First-principles data

CaHfGeO₅ (space group C2/c) by DD-r2SCANH with spin-orbit coupling -> excess of the least direct gap over the band gap by DD-r2SCANH 0.00 eV